Calculated properties

monoclinic ZrO2 [P21/c, #14], nearest-neighbor Cl(O)–La(Zr) pair, charge +1, spin 1/2, on the O site with 3 Zr at a mean 2.09 Å, about C1 symmetry, nucleus: Zr with 7 O at 2.06 to 2.26 Å, 2.26 Å from the atom with the most spin by DD-PBE0 on HSE06 geometries (remark: this charge is never the stable one; the isotropic part is numerically unsure by about 3 MHz; the isotropic part lacks core polarization) → isotropic ⁹¹Zr hyperfine coupling a 6.53 MHz